Calculated properties

| formula | case | method | largest ∠F–Sn–P [deg] |
|---|---|---|---|
| gaseous SnF4(PMe3) | name: tetrafluoro(trimethylphosphine)tin | ωB97X-D3(BJ) | 180 |